Simulation summary

ordered Mg0.5Hg0.5S in I-42d | r2SCAN | Mg c-axis RMS displacement at 298 K: 0.119 angstrom | u_rms of Mg perpendicular to c at 298 K: 0.122 angstrom | Hg c-axis RMS displacement at 298 K: 0.163 angstrom | u_rms of Hg perpendicular to c at 298 K: 0.163 angstrom | S c-axis RMS displacement at 298 K: 0.118 angstrom | u_rms of S perpendicular to c at 298 K: 0.118 angstrom
Ga6Sr5O14 in P21/c | r2SCAN | root mean square displacement (RMSD) of Sr along the crystallographic a axis at 298 K: 0.100 angstrom | rms displacement of Sr along the b axis at 298 K: 0.099 angstrom | Sr c-axis RMS displacement at 298 K: 0.096 angstrom | root mean square displacement (RMSD) of Ga along the crystallographic a axis at 298 K: 0.080 angstrom | rms displacement of Ga along the b axis at 298 K: 0.074 angstrom | Ga c-axis RMS displacement at 298 K: 0.075 angstrom
Sr4RhTaO8 in Cmmm | r2SCAN | root mean square displacement (RMSD) of Ta along the crystallographic a axis at 298 K: 0.049 angstrom | rms displacement of Ta along the b axis at 298 K: 0.063 angstrom | Ta c-axis RMS displacement at 298 K: 0.049 angstrom | root mean square displacement (RMSD) of O along the crystallographic a axis at 298 K: 0.097 angstrom | rms displacement of O along the b axis at 298 K: 0.089 angstrom | O c-axis RMS displacement at 298 K: 0.096 angstrom
WMg3N3 in Cmcm | r2SCAN | root mean square displacement (RMSD) of N along the crystallographic a axis at 298 K: 0.061 angstrom | rms displacement of N along the b axis at 298 K: 0.063 angstrom | N c-axis RMS displacement at 298 K: 0.074 angstrom